First-principles data

Task: estimate the r²SCAN+rVV10 on rescaled r²SCAN geometries result for He at a vacancy trap on the Si sublattice of TiSi<sub>2</sub> (#63) (lowest-energy Si site) (remark: not checked against measurements).
Answer: log10 of the vacancy concentration per host atom required to trap 50% of the He at 100 °C -33.7, log10 of the vacancy concentration per host atom required to trap 50% of the He at 400 °C -19.2 and log10 of the vacancy concentration per host atom required to trap 50% of the He at 800 °C -12.5

Q: What does r2SCAN give for He at a vacancy trap on the N sublattice of Ta<sub>2</sub>N (#162) (lowest-energy N site) (remark: not checked against measurements)?
A: The log10 of the vacancy concentration per host atom required to trap 50% of the He at 100 °C is -16.0, the log10 of the vacancy concentration per host atom required to trap 50% of the He at 400 °C is -9.0 and the log10 of the vacancy concentration per host atom required to trap 50% of the He at 800 °C is -5.7.

Task: estimate the r2SCAN result for He at a vacancy trap on the Al sublattice of AuAl<sub>2</sub> (#225) (remark: not checked against measurements; a site further from the vacancy may bind it more).
Answer: log10 of the vacancy concentration per host atom required to trap 50% of the He at 100 °C -1.7, log10 of the vacancy concentration per host atom required to trap 50% of the He at 400 °C -1.5 and log10 of the vacancy concentration per host atom required to trap 50% of the He at 800 °C -1.4

Task: estimate the RPBE on rescaled r²SCAN geometries result for He at a vacancy trap on the Ta sublattice of TaC (#225) (remark: not checked against measurements).
Answer: log10 of the vacancy concentration per host atom required to trap 50% of the He at 100 °C -66.7, log10 of the vacancy concentration per host atom required to trap 50% of the He at 400 °C -37.1 and log10 of the vacancy concentration per host atom required to trap 50% of the He at 800 °C -23.4

Q: What does r²SCAN+rVV10 on rescaled r²SCAN geometries give for He trapped at a vacancy of Ta in TaN (P-62m) (the lowest of the inequivalent Ta sites) (remark: not checked against measurements)?
A: The log10 of the vacancy concentration per host atom required to trap 50% of the He at 100 °C is -55.3, the log10 of the vacancy concentration per host atom required to trap 50% of the He at 400 °C is -30.7 and the log10 of the vacancy concentration per host atom required to trap 50% of the He at 800 °C is -19.3.